Computed values

compound; symmetry; system; method; remark; result
Ge–O bond cleavage in Ge(OH)₃-OGeH₃ (a cluster model of GeO₂) by HF₂⁻ in aqueous solution; -; associative attack at 1 molar etchant, with 3 more water molecules included explicitly; PBE0-D3(BJ)/SMD//B3LYP-D4; "this method missed its lab check; the change with temperature is unreliable"; log10 of the per-bond transition state theory rate in s⁻¹ at 80 °C in 1 M etchant 4.9
aqueous conversion of [La(C2H6O7P2)(H2O)6]⁺ (square antiprismatic, singlet, ligand bound by 2 phosphoryl O, protonated at alcohol O and phosphoryl O ×2) to [La(C2H6O7P2)(H2O)7]⁺ (capped square antiprismatic, singlet, ligand bound by 2 phosphoryl O, protonated at alcohol O and phosphoryl O ×2); -; "balanced by liquid water; ligand, in any protonation state: 1-hydroxyethane-1,1-diphosphonate"; LC-ωPBE-D3(BJ)/SMD//B3LYP-D4 with no outer waters; not checked against measurements; standard Gibbs energy change at 25 °C 8.8 kJ/mol
gas-phase reaction SrCp2 + NH3 → SrCp(NH2) + CpH; -; -; ωB97M(2)//ωB97M-V; "not checked against measurements; the saddle lies below the separated products; the barrier from the reactants' complex may be much higher"; enthalpy of activation at 298 K (one step, relative to separated reactants) 96.7 kJ/mol
indium gallium oxide (amorphous, 2 In per 1 Ga); -; "In atom (neighbours O at 2.09, 2.10, 2.12, 2.18 and 2.36 Å; nearest metal Ga at 2.89 Å; 5.04 Å from the defect) at an O vacancy (charge +1; the missing O was bonded to 2 In and 1 Ga; nearest metals Ga at 1.9 Å, In at 2.0 Å, In at 2.7 Å, In at 3.3 Å and In at 3.5 Å)"; LAK on r2SCAN geometries; "a learned potential made the glass; it may ionize in a larger cell; this form is never the stable one in HSE06"; "atomic s spin population ρs in the PAW sphere 0.006 electrons; α minus β p-electron population in the atom's PAW sphere 0.003 electrons; d component of the site-projected spin magnetisation (PAW sphere) 0.001 electrons"
a-InGaZnO₄ at a low density of 5.53 g/cm³; -; "In atom (with a share of the trapped electrons; neighbours O at 2.13, 2.18, 2.24 and 2.26 Å; nearest metal In at 2.81 Å; 3.74 Å from the defect) at interstitial H (charge -1; as a hydroxyl; nearest metals Zn at 2.3 Å, In at 2.5 Å, In at 2.6 Å, In at 3.0 Å and Ga at 3.5 Å)"; HSE06 on r2SCAN geometries; "such values missed their lab check, which had only other elements; a learned potential made the glass; metals trap two of the electrons, and in HSE06 such forms are almost never as stable as charge +1; includes a lasting rearrangement of the glass; the sign means little, as η is near 1"; "indium-115 quadrupolar coupling C_Q 204 MHz; EFG asymmetry parameter η 1"
transfer of one fluorine atom from adsorbed Mo(NH₃)F to the Mo/N-terminated β-Mo₂N(001) surface to leave adsorbed Mo(NH₃); -; -; optB88-vdW//rev-vdW-DF2; the same calculation in rev-vdW-DF2 missed its lab check; activation energy from the adsorbed reactant 0.48 eV
Si; -; (Au_{Si} + Sb_{Si}) complex, spin magnetic moments of 2 and 1 μB in charge states 0 and -1, respectively; HSE06; "the spin is unsure; such values missed their lab check"; "emission linewidth at 0 K for electron capture by the 0 charge state 0.10 eV; photoluminescence linewidth at 0 K for recombination of a valence-band hole with the defect in charge state -1 0.11 eV"
amorphous oxide with a metal composition of In:Ga:Zn = 5:1:6; -; "O atom (bonded to 3 In and 1 Zn; 3.77 Å from the defect) at interstitial H (charge -1; as H on metal; nearest metals Zn at 1.7 Å, Zn at 1.8 Å, Zn at 2.7 Å, Zn at 3.1 Å and Zn at 3.2 Å)"; LAK on r2SCAN geometries; "such values missed their lab check; a learned potential made the glass; usually not the lowest form at this charge; the sign means little, as η is near 1"; nuclear quadrupole coupling constant C_Q of ¹⁷O 1.57 MHz
Ta adatom on a free-standing 1H-MoS₂ monolayer with a nearest-neighbour S divacancy in the top layer; -; initial adsorption site, atom arriving from below; r2SCAN+rVV10; this method missed its lab check; z − z_mid, with z_mid the mid-plane of the sheet -2.20 Å
aqueous conversion of [Ca(HPO4)(H2O)7] (dodecahedral, singlet, ligand bound by 1 phosphoryl O, protonated at phosphoryl O) to [Ca(HPO4)(H2O)5] (octahedral, singlet, ligand bound by 1 phosphoryl O, protonated at phosphoryl O); -; "balanced by liquid water; ligand, in any protonation state: phosphate"; r2SCAN-D4/SMD//B3LYP-D4 with no outer waters; not checked against measurements; standard Gibbs energy change at 25 °C 1.4 kJ/mol
the gas-phase dissociative ionization e⁻ + ZnEt(vinyl) → ZnEt + C2H3⁺ + 2 e⁻; -; -; PBE0-D3(BJ)//ωB97X-D3(BJ); not checked against measurements; reaction threshold energy from thermochemistry at 0 K 11.96 eV
gas-phase electron-impact dissociative ionization WHCl₄ + e⁻ → Cl⁺ + WHCl₃ + 2e⁻; -; -; r2SCAN-D4//ωB97X-D3(BJ); not checked against measurements; reaction threshold energy from thermochemistry at 0 K 16.11 eV
SiI2 adsorbed on Si-terminated TaSi2(10-12); -; -; rev-vdW-DF2; "this method missed its lab check on binding energies; some starts fell apart, so it may be short-lived"; "adsorption free energy in the harmonic approximation at 200 °C and 10 Pa -0.91 eV; adsorption free energy in the harmonic approximation at 300 °C and 10 Pa -0.65 eV; adsorption free energy in the harmonic approximation at 400 °C and 10 Pa -0.38 eV"
m-ZrO₂; -; Se_{O}, most favourable atomic arrangement for each defect charge; HSE06; "the supercell may bias an open shell's anisotropy; not checked against measurements"; "ΔE^f (q = -1, EF = Ev, hydrostatic, ΔV/V0 = -1.5%) 155 meV; ΔE^f (q = -1, EF = Ev, hydrostatic, ΔV/V0 = +1.5%) -164 meV; ΔE_form (-2% biaxial strain, (001) plane, q = -1, EF at VBM) 867 meV; ΔE_form (+2% biaxial strain, (001) plane, q = -1, EF at VBM) -716 meV; formation energy relative to the unstrained crystal at -1% strain under [100] uniaxial stress, charge -1, Fermi energy at the valence band edge 63 meV; formation energy relative to the unstrained crystal at +1% strain under [100] uniaxial stress, charge -1, Fermi energy at the valence band edge -73 meV"
IrAl; Pm-3m; free-standing 1.06 nm thick (110) film, 5 atomic layers, with 7.9 H atoms/nm² adsorbed in an ordered layer on the top face; r2SCAN; -; "relaxed interlayer spacing d_1,2 (layers numbered from the top) 2.154 Å; relaxed interlayer spacing d_2,3 (layers numbered from the top) 2.113 Å; relaxed interlayer spacing d_3,4 (layers numbered from the top) 2.107 Å"
amorphous oxide with a metal composition of In:Ga:Zn = 4:2:3; -; "O atom (of a hydroxyl; neighbours In at 2.14 Å (which has 5 O), In at 2.22 Å (6 O); H at 0.974 Å; 0.97 Å from the defect) at interstitial H (charge -1; as a hydroxyl; nearest metals In at 2.6 Å, In at 2.7 Å, In at 3.0 Å, Zn at 3.0 Å and In at 3.2 Å)"; LAK on r2SCAN geometries; "such values missed their lab check; a learned potential made the glass; metals trap two of the electrons, and in HSE06 such forms are almost never as stable as charge +1"; "nuclear quadrupole coupling constant C_Q of ¹⁷O -6.13 MHz; EFG asymmetry parameter η 0.37"
reaction CH2C* → CH2* + C* on Si-terminated HfSi(210) (axes b < c < a); -; -; optB88-vdW//rev-vdW-DF2; "not checked against measurements; the surface itself rearranges"; ΔrE for separately adsorbed species 0.76 eV
unsupported (011) nanosheet comprising 8 cationic layers of orthorhombic Pca21-HfO₂; -; top and bottom surfaces each with 4 adsorbed H₂O per 37 Å² cell, polar direction c; r2SCAN+rVV10; "the same calculation in HSE06 missed its lab check; some molecules are loosely bound and turn easily; sensitive to the arrangement of H; the k-mesh can miss a band edge"; "ionisation energy I from bulk Ev at the surface with positive bound charge 5.57 eV; depth of the bulk valence band maximum below the vacuum level of the negative polar face 6.89 eV"
gas-phase dissociative electron attachment e⁻ + MoO(acac)2 → MoO(acac) + acac⁻; -; acac: acetylacetonato; r2SCAN-D4//ωB97X-D3(BJ); "not checked against measurements; a ground state's spin is unsure"; reaction threshold energy from thermochemistry at 0 K 1.34 eV
the first intermediate in the aqueous cleavage of the Si-O bond of Si(OSiH3)2(OH)-OSiH3 (a cluster model of SiO2) by NH2O⁻; -; "3 further explicit waters, etchant at 1 mol/L, associative path; at this point: adduct"; ωB97M-V/SMD//B3LYP-D4; -; "Wiberg bond index (WBI) for the Si-O bond to the departing group 0.63; IAO charge on the central Si atom 1.84 e; charge of the departing O atom in the intrinsic atomic orbital basis -1.01 e"
amorphous In-Ga-Zn oxide (In:Ga:Zn = 3:1:2); -; In atom (bonded to 5 O at 2.08 to 2.25 Å), defect-free, quenched sample 1; r2SCAN; "such values missed their lab check, which had only other elements; a learned potential made the glass"; "indium-115 quadrupolar coupling C_Q -134 MHz; EFG asymmetry parameter η 0.57"
tin-oxo resist model compound Sn(CH₃)(OH)₂-OSn(OH)₂CH₃ undergoing Sn–O cleavage by HCl in aqueous medium; -; 3 extra explicit H2O, [preassociated etchant] = 1 M, via initial coordination of the entering group to the metal; r2SCAN-D4/SMD//B3LYP-D4; "this method missed its lab check; the vibrations don't confirm a saddle; includes the metal's uptake of water; the metal may hold too few waters; forms with a further bridge, which can be much lower, were left out"; ΔG of TS2 vs. separated reactants (Sn–O cleavage, 25 °C) -49.7 kJ/mol
interfacial P in the Ir(111)/Ta-TaN(0001) coincidence interface (Ta-terminated TaN, WC structure type); -; 1.02 nm² of interface per solute atom, surface cell ratio 16:13, relative rotation 13.9°, residual TaN strain 2.7% / 2.7%; r2SCAN; "not checked against measurements; an idealized interface, with no sites tried inside the TaN; the host has moments that may be an artifact; the conductor would break within itself first"; free-surface segregation energy of a solute from a substitutional site in bulk Ir to the TaN fracture surface (negative if bound) -4.09 eV
NiI* → Ni* + I* on Ni(111); -; -; harmonic transition-state theory on rev-vdW-DF2; this method missed its lab check on barriers; "log10 of the forward rate constant in s⁻¹ at 200 °C 10.9; log10 of the forward rate constant in s⁻¹ at 300 °C 11.1; log10 of the forward rate constant in s⁻¹ at 400 °C 11.3; log10 of the reverse rate coefficient in s⁻¹ per surface site at 300 °C, for unit coverages of the reacting species 11.7"
β-Si₃N₄ (0001) with surface densities of 6.0 nm⁻² for NH₂ and 6.0 nm⁻² for NH; -; "surface N atom (bonded to 2 Si, and to Hf of the adsorbate; 1.5 Å below the adsorbate-free surface's top heavy atom) beside the adsorbed product of the step N-HfCl2(NH2)* + NH3 → N-HfCl(NH2)2* + HCl (earlier: HfCl4 binds at N-H and loses Cl as HCl, then NH3 replaces the grafted group's Cl with NH2, releasing HCl), 0.67 nm⁻² coverage"; r2SCAN ΔSCF on r2SCAN+rVV10 geometries; "its lab check passed, but had no case like this; the product may have lower forms"; "N 1s BE (vs. E_vac of the adsorbate-free surface, one-point calibration to experiment) 399.61 eV; N 1s binding energy shift relative to the substrate peak -0.81 eV; initial-state N 1s chemical shift referenced to the substrate signal -0.70 eV; screening component of the substrate-referenced nitrogen 1s binding-energy shift -0.11 eV"
the gas-phase reaction Mo(PhEt)2 → Mo(PhEt) + PhEt; -; PhEt: ethylbenzene; PBE0-D3(BJ); not checked against measurements; "ΔH_rxn at 298 K 351.2 kJ/mol; ΔS_reaction (T = 298 K, P = 1 bar) 213 J/(mol K)"
adsorbed TaNCl₂ on ε-TaN(10-11) (N termination); -; -; optB88-vdW//rev-vdW-DF2; "the same calculation in rev-vdW-DF2 missed its lab check; some starts fell apart, so it may be short-lived"; formation energy relative to Ta(s), HCl(g), NH₃(g) and H₂(g) -5.77 eV
an O vacancy with added 2 H near the interface of amorphous HfO2 on amorphous InGaZn4O7; -; 0.2 Å into the amorphous HfO2 from interface 1; r2SCAN; "one site in one model; the defect moves or rebonds away from this site; a lower structure may be missing; the passivant doesn't stay bonded at the defect; not checked against measurements"; "Eb relative to 2 free H atoms (positive if bound), EF at the VBM of a-InGaZn₄O₇ 8.63 eV; total binding energy with respect to 2 isolated H atoms (positive = stable), Fermi level at the middle of the a-InGaZn₄O₇ band gap 7.31 eV; total binding energy with respect to 2 isolated H atoms (positive = stable), Fermi level at the a-InGaZn₄O₇ conduction band edge 5.99 eV"
initially unpassivated RuAl(110) with bromine adsorbed to an areal density of 12.0 atoms/nm²; -; reaction HBr(g) → Br(surface) + 1/2 H2(g), A = 1.00 nm² per surface cell; RPBE//r2SCAN+rVV10; "r2SCAN+rVV10 missed its lab check; a rebuilt layer, which a real surface needn't reach; r2SCAN+rVV10's magnetism here may be an artefact"; mean reaction energy between zero coverage and this coverage -0.64 eV
In₄AsP₃; P-43m; Taᵢ, atomically ordered alloy; r2SCAN+rVV10; -; "Bader charge of the Ta atom in charge state +5 1.59 e; Bader charge of the Ta atom in charge state +4 1.46 e; Bader charge of the Ta atom in charge state +3 1.32 e; Bader charge of the Ta atom in charge state +2 1.24 e"
rutile SnO₂; P4₂/mnm; Fe_{Sn}, defects with charge +1 and 3 unpaired electrons, no phonon scattering by free carriers, mean over crystal directions; r2SCAN + T-matrix and Boltzmann transport; "this method missed its lab check on dopants that give free carriers; the defect's scattering is probably a little low; leaves out scattering by the defect's spin or reorientation; the change in the bonds probably reaches beyond the atoms calculated"; "critical defect density nc for a 10% loss of lattice thermal conductivity (LTC) at 300 K 4.1e+19 cm^-3; critical defect density nc for a 50% loss of lattice thermal conductivity (LTC) at 300 K 6.5e+20 cm^-3"
intermediate of the gas-phase ligand exchange Ir(EtCp)(chd) + AlH3 → IrH(chd) + AlH2(EtCp); -; "singlet, with both the old and the new bonds; chd: 1,3-cyclohexadiene"; r2SCAN-D4//ωB97X-D3(BJ); not checked against measurements; enthalpy change from the free reactants at 298 K -110.6 kJ/mol